reaction CH2* → CH* + H* on ε-TaN(10-11)
functional: non-spin-polarized r²SCAN+rVV10//rev-vdW-DF2 in VASP
remark: the same calculation in rev-vdW-DF2 missed its lab check; these minima needn't be the lowest
activation barrier of the forward step, referenced to the local minimum just before the saddle point: 0.369 eV
barrier of the reverse reaction from the nearest minimum on the product side of the transition state: 0.376 eV

HfO2 on Ga-terminated GaAs(001), mean line of the regular As atoms inside the GaAs in a stack
functional: PBEsol on HSE06 geometries
remark: one small model of the interface
standard deviation of the site-resolved initial-state As 3d XPS shifts: 0.03 eV